Formula & Case & Theory & Remark & Transition level above valence band of bixbyite In2O3 (+2/+1) [eV] & Transition level above valence band of bixbyite In2O3 (+1/0) [eV] \\
\hline
Al on In's site near the interface of amorphous Al2O3 on bixbyite In2O3(001) & 6.6 Å into the bixbyite In2O3 from interface 1 & HISS & one site in one model; a metastable level in HSE06; the same calculation in HSE06 missed its lab check & 2.02 & 0.98 \\